gas-phase dissociation CoCp(NMe3) → CoCp + NMe3
functional: B2GP-PLYP-D3(BJ)//ωB97X-D3(BJ)
remark: not checked against measurements
dissociation energy at 0 K: 1.52 eV

vapor-phase reaction between the acetylacetonato complex Rh(acac) and H$_2$S yielding RhH(acac)(SH), acac: acetylacetonate
functional: ωB97X-D3(BJ)
remark: a ground state's spin is unsure
Rh partial charge in the first reactant (Hirshfeld scheme): 0.36 e

Cl on O's site in amorphous In-Ga-Zn oxide (In:Ga:Zn = 2:1:2), at an O site originally bonded to Ga at 1.80 Å, Zn at 1.96 Å, In at 2.10 Å
functional: HISS
remark: a learned potential made the glass; not checked against measurements; one site in one model
Fermi level, counted upwards from the conduction band minimum, at which the ion takes two electrons and parts into a neutral O vacancy and a distant ion (charge +1): 0.14 eV

Ru(C$_6$H$_6$) + CH$_4$ → RuH(C$_6$H$_6$)(CH$_3$) (gas phase, oxidative addition)
functional: PW6B95-D3(BJ)//ωB97X-D3(BJ) (ωB97X-V for some structures)
remark: the same calculation in ωB97M-V missed its lab check on activation energies; spin-contaminated; a lower saddle may exist; a far lower saddle may exist
H(TS) − ΣH(isolated starting reactants) at 298 K for step 1 of 2 on the singlet path: 9.6 kJ/mol